DFT results

At the DFT-PBEsol level, PbSi₄C₄Sn (space group Cm) (at the lattice parameters of GeSi₄C₄Sn) shows a calculated energy gap of 0.00 eV.
At the DFT-HSE06 level, In2GaN3 (space group P-4m2) (remark: doubtful) shows a ΔH_f of -0.08 eV/atom.
At the PBEsol+DMFT level, Ta₂NiH₁₂ (space group P-1) shows a largest long-lived d-shell local moment in the paramagnetic state of 0.040 Bohr magnetons, an instantaneous d-shell moment (maximum over sites) of 0.842 Bohr magnetons and a m*/m_band of 1.048.
According to DFT-r2SCAN, Sn₄C₂TeSe (space group P-6m2) (external pressure of 3 GPa) has an a of 3.700 angstrom, a cell parameter along the c axis of 13.26 angstrom, a mass density of 7.450 g/cm3, a ⟨d_NN⟩ of 2.601 angstrom, a min. C–1NN distance of 2.480 angstrom and a maximum distance from C to its first-shell neighbors of 2.481 angstrom.
At the PET-OMat-S (machine-learned potential) level, AuNi4In (space group Cmmm) (remark: without LO-TO splitting) shows an ω_max(Γ) of 227 cm⁻¹.
According to DFT-r2SCAN, MnGaLi₂Se₄ (space group P2/m) (FM ordering) has an electronic DOS in a window of about ±0.4 eV centered on the Fermi energy of 0.207 states/eV per atom, a DOS spin polarization near E_F of 81.71 % and a maximum atom-resolved spin moment of 3.886 Bohr magnetons.
At the DFT (LDA) level, CoMgK₂H₆ (space group P-3m1) (external pressure of 2.5 GPa) shows an electronic DOS in a window of about ±0.2 eV centered on the Fermi energy of 0.237 states/eV per atom.
According to B3LYP, BiInCs₂Br₆ (space group Fm-3m) (+1% (001) biaxial strain) has a calculated energy gap of 1.93 eV.